First-principles data

O4TaW (space group Cmmm), chlorine at the oxygen position (Cl_{O}) (next to 2 Ta and 1 W), 1 in 16 | r2SCAN | density of electronic states g(E) within roughly 0.4 eV on either side of the Fermi level: 0.439 states/eV per atom